Simulation summary

Calculations on the Sc4SeS2(0001) surface (space group R-3m, rhombohedral) with DFT (r2SCAN) (remark: on (0001), with the saddle 0.39 eV below the gas) yield a barrier to splitting gaseous NH3 in r2SCAN of 0.00 eV. Calculations on the antiperovskite AlLa3N(100) surface with DFT (r2SCAN) (remark: on the La2N side of (100), with the saddle 0.11 eV below the gas) yield a barrier to splitting gaseous NH3 in r2SCAN of 0.00 eV. Calculations on the Al5Mn2(0001) surface (space group P63/mmc, hexagonal) with DFT (r2SCAN) (remark: on the first side of (0001), with the saddle 0.20 eV below the gas) yield a barrier to splitting gaseous NH3 in r2SCAN of 0.00 eV. Calculations on the SnScO(102) surface (space group P4/nmm, tetragonal) with DFT (r2SCAN) (remark: on (102), with the saddle 0.03 eV below the gas) yield a barrier to splitting gaseous NH3 in r2SCAN of 0.00 eV. With DFT (r2SCAN), we obtain for the (001) surface of PrMg6Si2 (space group P4/mmm) (remark: on the first side of (001), next to Mg) a barrier to splitting gaseous NH3 in r2SCAN of 0.58 eV, a barrier to splitting adsorbed NH3 in r2SCAN of 1.27 eV, a transition-state energy for splitting NH3 in r2SCAN of 0.584 eV and an energy of NH3's fragments side by side in r2SCAN of -1.28 eV. With DFT (r2SCAN), we obtain for the ordered Mo3Ge0.25Si0.75(001) surface (space group Pmmm, orthorhombic) (remark: on the Mo2Ge side of (001), with the saddle 0.48 eV below the gas) a barrier to splitting gaseous NH3 in r2SCAN of 0.00 eV. With DFT (r2SCAN), we obtain for the Au2AsP2(010) surface (space group C2/m, monoclinic) (remark: on (010), with the saddle 0.15 eV below the gas) a barrier to splitting gaseous NH3 in r2SCAN of 0.00 eV. With DFT (r2SCAN), we obtain for the (110) surface of TbCoSi2 (space group Cmcm) (remark: on (110), with the saddle 0.14 eV below the gas) a barrier to splitting gaseous NH3 in r2SCAN of 0.00 eV. With DFT (r2SCAN), we obtain for the CuDySi(10-12) surface (space group P63/mmc, hexagonal) (remark: on (10−12), with the saddle 0.28 eV below the gas) a barrier to splitting gaseous NH3 in r2SCAN of 0.00 eV. With DFT (r2SCAN), we obtain for the BeNb4C2(130) surface (space group Cmcm, orthorhombic) (remark: on (130), with the saddle 0.73 eV below the gas) a barrier to splitting gaseous NH3 in r2SCAN of 0.00 eV. Calculations on the CoScSi(201) surface (space group Pnma, orthorhombic) with the study of a molecule's splitting in DFT (r2SCAN, on a path from the gas that only a learned potential relaxed) (remark: on (201)) yield a barrier to splitting gaseous NH3 in r2SCAN of 0.00 eV. Calculations on the (001) surface of Sc2HfN3 (space group I4/mmm) with DFT (r2SCAN) (remark: on (001), with the saddle 0.02 eV below the gas) yield a barrier to splitting gaseous NH3 in r2SCAN of 0.00 eV.